DFT results

| compound | functional | remark | activation energy for migration of the Li–vacancy pair on Rh sites along [001] [eV] | activation energy for migration of the Li–vacancy pair on Rh sites along [1-30] [eV] |
|---|---|---|---|---|
| Li diffusion along the Σ5 (310)[001] symmetric tilt grain boundary in fcc Rh | DFT-PBEsol | the same calculation in r2SCAN missed its lab check | 1.18 | 1.21 |